1. CsCuZrSe3 (space group Cmcm): r2SCAN+rVV10 mass density 5.50 g/cm3, energy relative to competing phases -88 meV/atom, E_coh 4.50 eV atom⁻¹
2. Hf7N8 (space group P-1): r2SCAN mass density 12.39 g/cm3, energy relative to competing phases -5 meV/atom, E_coh 7.43 eV atom⁻¹, density of states at the Fermi energy 0.20 per eV per atom
3. Ti5MnCo6 (space group Immm): r2SCAN mass density 6.85 g/cm3, energy relative to competing phases -1 meV/atom, E_coh 4.99 eV atom⁻¹, density of states at the Fermi energy 0.40 per eV per atom
4. Ba9Ge4O (space group I4/m): r2SCAN+rVV10 mass density 5.15 g/cm3, energy relative to competing phases 30 meV/atom, E_coh 3.75 eV atom⁻¹
5. Mo2O12P3 (space group P1): r2SCAN+U mass density 3.35 g/cm3, energy relative to competing phases 17 meV/atom
6. AsSZr (space group Immm): r2SCAN+rVV10 mass density 5.72 g/cm3, energy relative to competing phases -55 meV/atom, E_coh 5.48 eV atom⁻¹, density of states at the Fermi energy 0.19 per eV per atom
7. Cu2RbSe4Ta (space group Ama2): r2SCAN mass density 5.46 g/cm3, energy relative to competing phases -10 meV/atom, E_coh 4.20 eV atom⁻¹
8. AsTl (space group P63mc): r2SCAN+rVV10 mass density 7.67 g/cm3, energy relative to competing phases 124 meV/atom, E_coh 2.61 eV atom⁻¹, density of states at the Fermi energy 0.02 per eV per atom
9. CaHf3N4 (space group P63/mmc): r2SCAN mass density 10.71 g/cm3, energy relative to competing phases 25 meV/atom, E_coh 6.89 eV atom⁻¹, density of states at the Fermi energy 0.19 per eV per atom
10. Mg3CdS4 (space group Cmmm): r2SCAN+rVV10 mass density 3.59 g/cm3, energy relative to competing phases 30 meV/atom, E_coh 3.82 eV atom⁻¹
11. YC (space group Fm-3m): r2SCAN mass density 5.09 g/cm3, E_coh 5.95 eV atom⁻¹, density of states at the Fermi energy 0.793 per eV per atom
12. O5Te2 (space group P21): r2SCAN+rVV10 mass density 5.78 g/cm3, energy relative to competing phases -1 meV/atom, E_coh 3.81 eV atom⁻¹ [expt.: density 5.69 g/cm³]
13. β-AsBiO4: r2SCAN mass density 7.60 g/cm3, energy relative to competing phases -136 meV/atom, E_coh 4.18 eV atom⁻¹ [expt.: density 7.64 g/cm³ (tetrarooseveltite, scheelite type, from X-ray cell)]
14. In8O28Si7Zr (space group Cm): B3LYP mass density 4.93 g/cm3, energy relative to competing phases 35 meV/atom
15. ZrNiSi (space group Pnma): r2SCAN mass density 6.63 g/cm3, energy relative to competing phases -36 meV/atom, E_coh 5.94 eV atom⁻¹, density of states at the Fermi energy 0.16 per eV per atom
16. GaO3Si (space group P-31m): PBEsol mass density 4.22 g/cm3, energy relative to competing phases 11 meV/atom
17. hexagonal close-packed Y: r2SCAN mass density 4.37 g/cm3, energy relative to competing phases 0 meV/atom, E_coh 4.13 eV atom⁻¹, density of states at the Fermi energy 0.86 per eV per atom [expt.: density 4.47 g/cm³ (hcp, 293 K), cohesive energy 4.4 eV per atom]
18. beta′-AuZn: r2SCAN mass density 13.96 g/cm3, energy relative to competing phases 10 meV/atom, E_coh 2.67 eV atom⁻¹, density of states at the Fermi energy 0.23 per eV per atom
19. MgMoO4 (space group P-1), no spin: r2SCAN mass density 4.70 g/cm3, E_coh 5.59 eV atom⁻¹
20. MgRu2Y3 (space group P4/mmm): r2SCAN mass density 6.04 g/cm3, energy relative to competing phases -4 meV/atom, E_coh 4.75 eV atom⁻¹, density of states at the Fermi energy 0.59 per eV per atom
21. CrCuP2Se6 (space group C2): r2SCAN mass density 4.64 g/cm3, energy relative to competing phases -13 meV/atom, E_coh 3.27 eV atom⁻¹
22. C6O2F4 (space group P21/c): r2SCAN+rVV10 mass density 2.18 g/cm3, energy relative to competing phases 407 meV/atom, E_coh 5.39 eV atom⁻¹
23. AlAs3In2 (space group I-4m2): r2SCAN+rVV10 mass density 5.09 g/cm3, energy relative to competing phases 13 meV/atom, E_coh 3.47 eV atom⁻¹
24. Hg8NiTe12Zn3 (space group P1): r2SCAN+rVV10 mass density 7.35 g/cm3, energy relative to competing phases 29 meV/atom, E_coh 2.14 eV atom⁻¹